DFT results

| Crystal | Space group | Case | Functional | Remark | Formation energy [eV/atom] | measured |
|---|---|---|---|---|---|---|
| Ru2O2BrF3 | C2 | - | r2SCAN+rVV10 | - | -1.43 | - |
| CoNi5S8 | F-43m | - | SevenNet-l3i5 (machine-learned potential) | - | -0.40 | - |
| Ti5Pt4NiGe5 | R3m | - | PBEsol | - | -0.85 | - |
| FeRh4AuGa2 | P4/mmm | - | HSE06 | doubtful: it includes the strain energy of another functional's geometry | -0.55 | - |
| BeCdHgTe3 | P3m1 | - | r2SCAN | - | -0.32 | - |
| ZrCoGa2 | Cmcm | - | PBEsol | - | -0.59 | - |
| 2H-ZnSe | - | initialized in the wurtzite phase | HSE06 | doubtful: it includes the strain energy of another functional's geometry | -0.86 | ZnSe (F-43m): formation enthalpy = -163 kJ/mol (298 K) |
| Fe5Ir | Amm2 | - | SevenNet-0 (machine-learned potential) | doubtful: it relaxed to a cell whose proportions differ from the given one's by over 8% | -0.06 | - |
| Co2NiSn | P4/mmm | - | HSE06 | doubtful: it includes the strain energy of another functional's geometry | -0.01 | - |
| TaSiAs | P3_112 | - | PBEsol | - | -0.32 | - |
| Nb3Ta2Mo4 | P-3m1 | - | HSE06 | - | -0.17 | - |
| Na2I3BrF2 | I4mm | - | r2SCAN | - | -1.37 | - |
| SbGa3Se4Te2 | Cm | - | PET-OMAD-S+D3(BJ) (machine-learned potential) | - | -0.28 | - |
| Tl4C2SeS5 | C2 | - | PBEsol | - | -0.04 | - |
| FePt2Ni | Pmmm | - | r2SCAN | - | -0.27 | - |
| HfNb2MoAs4 | Pmm2 | - | r2SCAN | - | -0.73 | - |
| SrMg2Au2In2 | R-3m | - | r2SCAN | - | -0.49 | - |
| MnFe4Co2Pd | I4/mmm | - | MACE-MPA-0 (machine-learned potential) | - | 0.09 | - |
| ZrTi3Pd4In2Sb2 | C2 | - | PBEsol | - | -0.60 | - |
| B4N3P | Amm2 | - | HSE06 | doubtful: it includes the strain energy of another functional's geometry | -0.60 | - |
| SrCaCo4N4 | I422 | - | r2SCAN+rVV10 | - | -0.35 | - |
| HgMn2GeO6 | R3 | - | PBEsol | - | -1.41 | - |
| Zr4RhCu | Cmmm | - | PBEsol | - | -0.35 | - |
| Ag3Ba2SrAsSb2 | Amm2 | - | SCAN | doubtful: it includes the strain energy of another functional's geometry | -0.73 | - |
| CaWF6 | Fm-3m | - | PBEsol | - | -2.86 | - |
| SnSSe | Ima2 | - | r2SCAN+D3(BJ) | - | -0.39 | - |
| Ag3Rh3Ir6Al4 | Cm | - | HSE06 | doubtful: it includes the strain energy of another functional's geometry | -0.22 | - |
| HfZrTiS6 | Cm | - | mBEEF | doubtful: it includes the strain energy of another functional's geometry | -1.60 | - |
| Pd3Ag2Sn | Cmmm | - | PET-OMat-S (machine-learned potential) | - | -0.30 | - |
| In4AlP4As | R3m | - | SG4 | - | -0.19 | - |
| CaMgMn4O10 | Amm2 | - | HSE06 | not the ground state | -1.72 | - |
| Sn3S2Se4 | P-3m1 | P-3m1 atomic arrangement with 17% mixed pairs | rev-vdW-DF2 | - | -0.39 | - |